DFT results

Within DFT (r2SCAN), VPd4Au (space group Pmmm) is found to have an electrons per atom (filled shells, V 3d) of 3.7, a band centre from the Fermi level (filled shells, V 3d) of -1.92 eV, an electrons per atom (filled shells, Pd 4d) of 9.3, a band centre from the Fermi level (filled shells, Pd 4d) of -2.83 eV, an electrons per atom (filled shells, Au 5d) of 9.7 and a band centre from the Fermi level (filled shells, Au 5d) of -4.26 eV.